Simulation summary

MoNbN2 (#166), in the ZrNbN2 lattice | LAK | calculated E_g 0.00 eV